Computed values

| compound | symmetry | case | experiment | functional | remark | result |
|---|---|---|---|---|---|---|
| CaNi2Ga2 | - | (100) film, about 8 Å thick, with Eu for the outermost Ca | - | DFT-PBEsol | - | nearest-neighbor distance averaged over all atoms 2.444 angstrom; vertical distance between the top and bottom atoms 6.397 angstrom; distance from a substituted site to the nearest host atom in the film 2.953 angstrom |
| Ca2Ag6Zn | P-3m1 | Cu substituting for Ag, 1 in 18 | - | DFT-r2SCAN | - | substitutional energy 0.32 eV |
| infinite-layer CaCuO2 | - | point defect Se_O, substitution level 1/16 | - | DFT (LDA) | doubtful: it includes the strain energy of another functional's geometry | substitutional energy 4.99 eV |
| tetragonal MgFe4Rh5 | P4/mmm, No. 123 | (110) surface plane, 4.2-Å-thick slab | - | DFT (LDA) | doubtful: it includes the strain energy of another functional's geometry | surface energy σ 2.44 J m⁻² |
| monoclinic BaNiGa2 | P21/m, No. 11 | - | - | PBEsol+DMFT | - | largest long-lived d-shell local moment in the paramagnetic state 0.054 μ_B; largest equal-time local magnetic moment of any d shell 0.965 μ_B; quasiparticle mass enhancement 1.105 |
| Sc2MoAl3 | R-3m | Hf substituting for Sc, 1 in 16 | - | DFT-r2SCAN | - | a-axis length 5.348 angstrom; cell length c 13.08 angstrom; doped-site bond distance d_avg, averaged over the 16 nearest neighbours 3.153 angstrom; ΔV/V (per-atom volumes) -0.262 % |
| rhombohedral WCo | R-3m, No. 166 | - | - | DFT-HSE06 | - | DOS near E_F (about ±0.2 eV) 0.577 states/eV per atom; degree of spin polarisation around E_F -11.98 %; largest on-site spin moment 1.968 μ_B |
| AuCu4 | Immm | neutral Cu vacancy (next to 4 Au and 8 Cu), 35-atom cell | - | optB88-vdW | - | DOS near E_F (about ±0.4 eV) 0.294 states/eV per atom |
| orthorhombic ordered CsMgZn3As2.5P0.5 | Fmm2, No. 42 | - | - | DFT (LDA) | doubtful: the gap is so narrow that the bands may be inverted | electron effective mass 0.19 m₀ |
| trigonal HgGeSe | P3m1, No. 156 | (11-20) surface plane, 9.8-Å-thick slab | - | MS0 | doubtful: it includes the strain energy of another functional's geometry | surface energy σ 0.15 J m⁻² |
| HfZr4C4N | I4/mmm | (001) surface, 11.6 Å film | - | DFT-HSE06 | doubtful: it includes the strain energy of another functional's geometry | surface energy σ 1.86 J m⁻² |
| tetragonal Fe5Pt3Pd2 | P4/mmm, No. 123 | (110) surface plane, 7.6-Å-thick slab | - | DFT-HSE06 | - | work function Φ 4.62 eV |
| rhombohedral ordered InTe0.5Se0.25S0.25 | R3m, No. 160 | point defect Si_In (site 1 of 4), substitution level 1/16 | - | HSE06+D3(BJ) | doubtful: it includes the strain energy of another functional's geometry | substitutional energy 1.85 eV |
| tetragonal Mg3La4Ge | P4/mmm, No. 123 | - | - | DFT-r2SCAN | - | computed E_gap 0.00 eV |
| orthorhombic WGe2 | Pnma, No. 62 | (100) surface plane, 12.7-Å-thick slab | - | TM | - | work function Φ 4.93 eV |
| tetragonal Mg2La3In | P4/mmm, No. 123 | (110) surface plane, 11.0-Å-thick slab | - | MS1 | - | DOS near E_F (about ±0.2 eV) 1.057 states/eV per atom |
| monoclinic Sr2Ag2Ga | C2/c, No. 15 | (100) surface plane, 5.0-Å-thick slab | - | DFT-r2SCAN | - | nearest-neighbor distance averaged over all atoms 2.869 angstrom; distance between the top and bottom atomic planes of the slab 3.223 angstrom; minimum interatomic distance 2.719 angstrom |
| monoclinic PdPtSi2S6 | Cm, No. 8 | - | - | TASK | - | 50th-percentile optical transition energy 6.330 eV |
| monoclinic KMnCl3 | P21/m, No. 11 | (001) surface plane, 8.0-Å-thick slab | - | HISS | not the ground state | net magnetic moment μ 1.00 μB/atom |
| orthorhombic NbWB | Cmcm, No. 63 | - | - | r²SCAN-L | doubtful: it includes the strain energy of another functional's geometry | formation enthalpy -0.51 eV/atom |
| orthorhombic CaCl2 | Pnnm | - | band gap = 10.5 eV (single crystal, XPS and quantum yield) | optB86b-vdW | - | computed maximum gap around the Fermi energy 5.362 eV; computed ε(lowest unoccupied) − ε(highest occupied) 5.362 eV |
| L12 Fe3Pt | - | point defect Zn_Pt, dopant: Zn, 11.1% | - | OFR2 | - | DOS near E_F (about ±0.4 eV) 0.985 states/eV per atom; degree of spin polarisation around E_F -50.88 %; net spin magnetic moment per cell 74.83 μ_B; largest on-site spin moment 2.721 μ_B |
| Mg2C3 | Pnnm | Sn substituting for Mg, 1 in 12 | - | GAM | - | computed maximum gap around the Fermi energy 1.622 eV; computed ε(lowest unoccupied) − ε(highest occupied) 1.622 eV |
| HgGeS | - | (11-20)-oriented slab, ~9 Å thick, outermost Ge replaced by Si | - | DFT-PBEsol | - | conduction band minimum below the vacuum level 4.67 eV |